Computed values

wurtzite zinc monoxide; PBEsol; energy of the magnesium compound's zinc blende above its rock salt in PBEsol 303 meV per formula unit; energy of the host's rock salt above its zinc blende in PBEsol 210 meV per formula unit